Simulation summary

## CdMgS (Cd content 93.75%)/MgSe, coherently strained to (001)-oriented InP
HSE06 with spin–orbit coupling results
conduction-band offset (MgSe minus Cd₀.₉₃₇₅Mg₀.₀₆₂₅S): 1.143 eV
valence-band offset (Cd₀.₉₃₇₅Mg₀.₀₆₂₅S minus MgSe): 0.178 eV
calculated band gap of Cd₀.₉₃₇₅Mg₀.₀₆₂₅S: 2.203 eV
calculated band gap of MgSe: 3.524 eV

## interface between LaRh₃ and 4H-SiC (0001̄)
r2SCAN with HSE06 band edges results
remark: this method failed its lab check
φBn: 1.29 eV
φBp: 1.84 eV